We ran r²SCAN+SOC on Ta5Mo in P-3m1 and found that its electronic DOS in a window of about ±0.2 eV centered on the Fermi energy is 1.102 states/eV per atom.